surface-hydroxylated m-HfO2(-111) (2.3 OH_t and 2.3 OH_br per nm²), surface Hf atom (bonded to 7 O; 1.8 Å below the adsorbate-free surface's top heavy atom) beside reacted acetic acid (split into C2H3O2 (on Hf) and H (on O)), coverage 0.76 per nm² / HSE06 ΔSCF on r2SCAN+rVV10 geometries (remark: its lab check passed, but had no case like this; its calibration, in a metal, may not carry over; other products may be lower; less sure for a transition metal in a compound) / Hf 4f7/2 core-level binding energy (CLBE, from the surface's pre-adsorption vacuum level, aligned to one measured peak) 21.50 eV